Computed values

Within DFT-r2SCAN, LaRhGe (110) (C2/m, #12) (8.2 Å slab) is found to have an E_surf of 1.38 J/m^2.

Within PET-MAD-S 1.6 (machine-learned potential), Ta6Cu3Pd (Amm2) is found to have a polycrystalline transverse sound velocity of 1.875 km/s and a Debye temperature (elastic) of 250.4 K.